First-principles data

DFT-r2SCAN gives ErAgSn [P6₃mc, no. 186] a number of 5p electrons per tin atom in filled states of 3.3 and a DOS-weighted average of E − E_F over occupied Sn 5p states of -2.75 eV.

DFT-r2SCAN gives Nd₄Ni₇In₈ [Cmmm, no. 65] a number of 5p electrons per indium atom in filled states of 2.2 and a DOS-weighted average of E − E_F over occupied In 5p states of -2.82 eV.

DFT-r2SCAN gives Pb4ZrSb3O13 [R3m] a number of 5s electrons per antimony atom in filled states of 0.7, a DOS-weighted average of E − E_F over occupied Sb 5s states of -11.27 eV, a number of 5p electrons per antimony atom in filled states of 1.1, a DOS-weighted average of E − E_F over occupied Sb 5p states of -8.05 eV, a number of 2p electrons per oxygen atom in filled states of 4.9 and a DOS-weighted average of E − E_F over occupied O 2p states of -5.65 eV.

DFT-r2SCAN predicts that Ba₂Ag₄InGa₃ [P4̄m2, no. 115] has a number of 5p electrons per barium atom in filled states of 6.0, a DOS-weighted average of E − E_F over occupied Ba 5p states of -13.67 eV, a number of 4d electrons per silver atom in filled states of 9.8, a DOS-weighted average of E − E_F over occupied Ag 4d states of -5.09 eV, a number of 5s electrons per indium atom in filled states of 1.4 and a DOS-weighted average of E − E_F over occupied In 5s states of -5.27 eV.

DFT-r2SCAN gives Sc₂Co₃Ge₄ [Cmce, no. 64] a number of 4p electrons per germanium atom in filled states of 3.0 and a DOS-weighted average of E − E_F over occupied Ge 4p states of -3.66 eV.

DFT-r2SCAN predicts that Pd₅Zn₂Sb [Fmm2, no. 42] has a number of 5p electrons per antimony atom in filled states of 3.3 and a DOS-weighted average of E − E_F over occupied Sb 5p states of -5.05 eV.

DFT-r2SCAN predicts that ScSnTaO6 [P42nm] has a number of 3d electrons per scandium atom in filled states of 1.1, an occupied Sc 3d band center relative to the valence band maximum of -2.94 eV, a number of 5s electrons per tin atom in filled states of 0.6, an occupied Sn 5s band center relative to the valence band maximum of -6.74 eV, a number of 5p electrons per tin atom in filled states of 0.8 and an occupied Sn 5p band center relative to the valence band maximum of -4.29 eV.

r2SCAN+rVV10 gives In₄GaS₆ [Cc, no. 9] a number of 5s electrons per indium atom in filled states of 1.2, a DOS-weighted average of E − E_F over occupied In 5s states of -5.71 eV, a number of 5p electrons per indium atom in filled states of 1.4, a number of 4s electrons per gallium atom in filled states of 0.9, a DOS-weighted average of E − E_F over occupied Ga 4s states of -9.09 eV and a number of 4p electrons per gallium atom in filled states of 1.7.

DFT-r2SCAN predicts that LaPd5Al2 [Immm] has a number of 3p electrons per aluminum atom in filled states of 1.9 and a DOS-weighted average of E − E_F over occupied Al 3p states of -3.52 eV.

DFT-r2SCAN gives Mg4Pt2InSi [P-6m2] a number of 3p electrons per silicon atom in filled states of 3.6 and a DOS-weighted average of E − E_F over occupied Si 3p states of -3.52 eV.

r2SCAN+rVV10 predicts that Na₃Y₂PaSe₆ [C2/m, no. 12] has a number of 4d electrons per yttrium atom in filled states of 1.8, a number of 6d electrons per protactinium atom in filled states of 2.4, a number of 5f electrons per protactinium atom in filled states of 1.9, a DOS-weighted average of E − E_F over occupied Pa 5f states of -1.35 eV, a number of 4p electrons per selenium atom in filled states of 4.8 and a DOS-weighted average of E − E_F over occupied Se 4p states of -4.12 eV.

r2SCAN+rVV10 predicts that K₂SnTeSe₂ [P1̄, no. 2] has a number of 3p electrons per potassium atom in filled states of 6.0, an occupied K 3p band center relative to the valence band maximum of -13.32 eV, a number of 5s electrons per tin atom in filled states of 1.3, an occupied Sn 5s band center relative to the valence band maximum of -7.58 eV, a number of 5p electrons per tin atom in filled states of 2.2 and a number of 5s electrons per tellurium atom in filled states of 1.8.

r2SCAN+U predicts that MnTiO3 [R-3c] has a number of 3d electrons per manganese atom in filled states of 5.2, an occupied Mn 3d band center relative to the valence band maximum of -2.18 eV, a number of 3d electrons per titanium atom in filled states of 1.9, an occupied Ti 3d band center relative to the valence band maximum of -3.94 eV, a number of 2p electrons per oxygen atom in filled states of 5.0 and an occupied O 2p band center relative to the valence band maximum of -3.07 eV.

DFT-r2SCAN predicts that Ba3Sr2In2 [R-3m] has a number of 5p electrons per barium atom in filled states of 6.0, a DOS-weighted average of E − E_F over occupied Ba 5p states of -14.45 eV, a number of 5s electrons per indium atom in filled states of 1.6, a DOS-weighted average of E − E_F over occupied In 5s states of -4.79 eV, a number of 5p electrons per indium atom in filled states of 3.7 and a DOS-weighted average of E − E_F over occupied In 5p states of -0.70 eV.

DFT-r2SCAN gives LiMoS₂ [P1̄, no. 2] a number of 4d electrons per molybdenum atom in filled states of 5.2, an occupied Mo 4d band center relative to the valence band maximum of -2.97 eV, a number of 3p electrons per sulfur atom in filled states of 4.6 and an occupied S 3p band center relative to the valence band maximum of -4.05 eV.

DFT-r2SCAN predicts that Y₃RhN [Cmcm, no. 63] has a number of 4d electrons per yttrium atom in filled states of 1.8, a DOS-weighted average of E − E_F over occupied Y 4d states of -2.22 eV, a number of 4d electrons per rhodium atom in filled states of 8.4, a DOS-weighted average of E − E_F over occupied Rh 4d states of -2.39 eV, a number of 2p electrons per nitrogen atom in filled states of 4.2 and a DOS-weighted average of E − E_F over occupied N 2p states of -3.40 eV.